DFT results

formula & space group & system & functional & remark & surface energy per unit area [J/m^2] \\
\hline
copper aluminum selenide CuAl5Se8 & F-43m & (310) facet & DFT-r2SCAN & perhaps lowered by a distortion & 0.47 \\